DFT results

silicon (111), monolayer chlorine-terminated (one Cl per top Si atom), after 7.8 Cl per nm² are replaced by fluorine, removal of one surface atom as SiF(g), 1.15 nm^2 surface supercell / rev-vdW-DF2//r2SCAN+rVV10 (remark: not checked against measurements; an upper bound) / removal energy at the easiest site found, with any ligands taken from the surface 5.43 eV